First-principles data

At the DFT (r2SCAN) level, K2Pt(CN)4I2 (P21/c) shows a nearest-neighbour C–N distance of 1.16 Å, a nearest-neighbour Pt–C distance of 2.00 Å, a nearest-neighbour Pt–I distance of 2.71 Å and a nearest-neighbour K–N distance of 2.87 Å.

According to DFT (r2SCAN), FrRu2O8 (R-3m) has a mean Ru spin moment together with the spin it induces in its surroundings of 0.50 μ_B.

At the DFT (r2SCAN) level, Y₂Ni₃PtGe₄ (P4̄m2) shows an ωp of 4.75 eV, a Fermi velocity vF (rms) of 5.84 ×10⁵ m/s, a λ × ρ0 of 13.5 ×10⁻¹⁶ Ω m², a ħω_p,min of 4.17 eV, a largest principal value of ωp of 5.02 eV and a ρ0λ along the best axis of 11.8 ×10⁻¹⁶ Ω m².

According to DFT (r2SCAN), Sc₂Pd₂Ge (C2/c) has a real relative permittivity (n² − k²) at 633 nm of -2.7 and an ε″(633 nm) of 18.